| Crystal | Space group | Case | Method | Result |
|---|---|---|---|---|
| WV3Se8 | Cm | - | rVV10 | net magnetic moment 0.19 μB per atom |
| strontium vanadium oxide (SrV₃O₈) | C2/m, no. 12 | - | SOGGA | calculated band gap 0.00 eV |
| TaFePd₁₄ intermetallic | P4/mmm, no. 123 | point defect Fe_Pd⁰ (site 4 of 5), calculated in a cell of 32 atoms | DFT-PBEsol | mean outward shift of the defect site's first shell of neighbours -0.031 Å; largest shift of a host atom 0.056 Å |
| PdAu₂Ag₅ intermetallic | Pbam, no. 55 | - | hybrid DFT (HSE06) | formation energy -0.09 eV per atom |